Simulation summary

cesium palladium iodide Cs2PdI6 (I4/mmm), (001)-plane biaxial strain: +1% | MACE-MPA-0 (machine-learned potential) | strain energy 0.676 meV per atom | direction-averaged in-plane stress σ_ip (positive for tension) 0.229 GPa
cubic perovskite LaAlO3, (110)-plane biaxial strain: -1.5% | PBEsol | strain energy 7.501 meV per atom | direction-averaged in-plane stress σ_ip (positive for tension) -7.333 GPa
GaInPSb (Pmm2), (001)-plane biaxial strain: +2% | PBE | strain energy 5.236 meV per atom | direction-averaged in-plane stress σ_ip (positive for tension) 1.489 GPa
wadsleyite (Mg2SiO4) (Imma), +0.5% uniaxial strain parallel to [001] | PBEsol | strain energy 0.125 meV per atom | axial stress under uniaxial loading (tensile positive) 1.053 GPa
aluminum antimonide AlSb (F-43m), (001)-plane biaxial strain: +0.8% | PBEsol | strain energy 0.925 meV per atom | direction-averaged in-plane stress σ_ip (positive for tension) 0.629 GPa
Ge7Si3 (R3m), +1% biaxial strain in the (11-20) plane | PBE | strain energy 2.035 meV per atom | direction-averaged in-plane stress σ_ip (positive for tension) 1.574 GPa
Si5C4Ge (Imm2), (001)-plane biaxial strain: -2.25% | PET-OMat-S (machine-learned potential) | strain energy 12.34 meV per atom | direction-averaged in-plane stress σ_ip (positive for tension) -7.571 GPa
Cs2LiAsI6 (P4/mmm), (001)-plane biaxial strain: +2% | PET-MAD-S 1.6 (machine-learned potential) | strain energy 3.259 meV per atom | direction-averaged in-plane stress σ_ip (positive for tension) 0.691 GPa
HfSTe, two-dimensional (2D) nanosheet, ε_biax = +0.5% in plane | PBE | strain energy 0.420 meV per atom | average in-plane stress (tensile positive) 0.348 N/m
gallium aluminum nitride Ga4AlN5 (I-4m2), (100)-plane biaxial strain: -0.75% | GFN1-xTB (tight binding) | strain energy 0.898 meV per atom | direction-averaged in-plane stress σ_ip (positive for tension) -1.521 GPa
zinc indium aluminum oxide Zn2InAlO5 (P63/mmc), (0001)-plane biaxial strain: -1% | r2SCAN+rVV10 | strain energy 2.153 meV per atom | direction-averaged in-plane stress σ_ip (positive for tension) -3.099 GPa
Cd4PTe2Br (Pmm2), +2.4% uniaxial strain parallel to [100] | PET-OMat-S+D3(BJ) (machine-learned potential) | strain energy 2.244 meV per atom | axial stress under uniaxial loading (tensile positive) 0.915 GPa
SnGeSb4Te8, two-dimensional (2D) nanosheet, -1% uniaxial strain along the shortest lattice vector | PET-MAD-S 1.6 (machine-learned potential) | strain energy 0.452 meV per atom | uniaxial stress as force per unit width (positive for tension) -0.631 N/m
platinum nickel silicide Pt3NiSi4 (Pm), (010)-plane biaxial strain: -1% | PET-OMat-S (machine-learned potential) | strain energy 1.813 meV per atom | direction-averaged in-plane stress σ_ip (positive for tension) -2.023 GPa
AuTe2Cl (Cmcm), -0.5% uniaxial strain along [100] | PBE | strain energy 0.176 meV per atom | axial stress under uniaxial loading (tensile positive) -0.398 GPa
magnesium iodide MgI2 (R-3m), (0001)-plane biaxial strain: +1.5% | PBEsol+D3(BJ) | strain energy 2.781 meV per atom | direction-averaged in-plane stress σ_ip (positive for tension) 0.913 GPa
Ti-Ta-Al compound Ti3Ta2Al11 (P4mm), uniaxial [100] strain of +3.6%, laterally clamped | EAM (force field) | strain energy 5.174 meV per atom | axial stress under uniaxial loading (tensile positive) 2.440 GPa
GeSiO4 (C2), -3% uniaxial strain parallel to [001] | MACE-MPA-0 (machine-learned potential) | strain energy 2.072 meV per atom | axial stress under uniaxial loading (tensile positive) -1.361 GPa
magnesium zinc oxide MgZn4O5 (R-3m), under +3.38% shear between [0001] and [11-20] | rigid-ion Morse (force field) | strain energy 3.470 meV per atom | shear stress τ 3.603 GPa
magnesium zinc gallium oxide MgZnGa4O8 (F-43m), (110)-plane biaxial strain: -1.2% | GFN1-xTB (tight binding) | strain energy 1.782 meV per atom | direction-averaged in-plane stress σ_ip (positive for tension) -2.145 GPa
TiO2-II, biaxially strained by +2.4% in the (010) plane, cell otherwise fixed | GFN1-xTB (tight binding) | strain energy 11.15 meV per atom | direction-averaged in-plane stress σ_ip (positive for tension) 7.650 GPa
zirconium aluminum carbide Zr3Al3C5 (P63/mmc), (10-10)-plane biaxial strain: -3% | PET-OMat-S (machine-learned potential) | strain energy 30.07 meV per atom | direction-averaged in-plane stress σ_ip (positive for tension) -13.70 GPa
Ge2SiC (Pmm2), +1% uniaxial strain parallel to [010] | PET-MAD-S 1.6 (machine-learned potential) (remark: doubtful: it relaxed to a cell whose proportions differ from the given one's by over 8%) | strain energy 0.837 meV per atom | axial stress under uniaxial loading (tensile positive) 1.548 GPa
Hf5CN4 (I4/mmm), -3% uniaxial strain parallel to [110] | PET-OMat-S (machine-learned potential) | strain energy 18.30 meV per atom | axial stress under uniaxial loading (tensile positive) -17.48 GPa
aluminum oxide Al2O3 (R-3), under +3% shear between [1-100] and [0001] | PBEsol | strain energy 2.428 meV per atom | shear stress τ 2.841 GPa
WMo2Si6 (C222), -0.8% uniaxial strain along [001] | PBE | strain energy 0.992 meV per atom | axial stress under uniaxial loading (tensile positive) -2.920 GPa
wurtzite InSb, (11-20)-plane biaxial strain: +2% | PET-OMat-S (machine-learned potential) | strain energy 6.436 meV per atom | direction-averaged in-plane stress σ_ip (positive for tension) 1.344 GPa
NaZnAs (P4/nmm), +0.75% biaxial strain in the (001) plane | PBE | strain energy 0.600 meV per atom | direction-averaged in-plane stress σ_ip (positive for tension) 0.656 GPa
yttrium oxide Y2O3 (R-3c), biaxially strained by -2.4% in the (11-20) plane, cell otherwise fixed | WC | strain energy 16.90 meV per atom | direction-averaged in-plane stress σ_ip (positive for tension) -8.233 GPa
Sn2OF2 (C2/m), (001)-plane biaxial strain: -1% | LDA | strain energy 0.539 meV per atom | direction-averaged in-plane stress σ_ip (positive for tension) -0.594 GPa
magnesium cadmium sulfide MgCdS2 (R-3m), -0.8% uniaxial strain parallel to [11-20] | PBE | strain energy 0.460 meV per atom | axial stress under uniaxial loading (tensile positive) -0.857 GPa
WMoO6 (Fm-3m), +3% biaxial strain in the (001) plane, other dimensions held | PBEsol | strain energy 39.58 meV per atom | direction-averaged in-plane stress σ_ip (positive for tension) 15.38 GPa